BN (space group F-43m), C on B's site next to interstitial H, charge -1, spin 1/2, about Cs symmetry, nucleus: N with 1 C at 1.44 Å and 3 B at 1.53 to 1.61 Å, 1.44 Å from the atom with the most spin, mean of 2 alike / r²SCAN on HSE06 geometries (remark: this charge is never the stable one; in a test radical the isotropic part was over 25% off the all-electron value) / isotropic ¹⁴N hyperfine coupling a: 10.4 MHz / axial ¹⁴N hyperfine coupling b (A∥ = a + 2b): 1.81 MHz
CH$_{2}$C(CH)CH$_{2}$ on Hf/N-terminated HfN(100) / rev-vdW-DF2 / net Bader charge on the adsorbate: -1.57 e / work function change on adsorption (one adsorbate per 1.03 nm²): 0.62 eV / highest harmonic wavenumber of the adsorbate: 3033 cm-1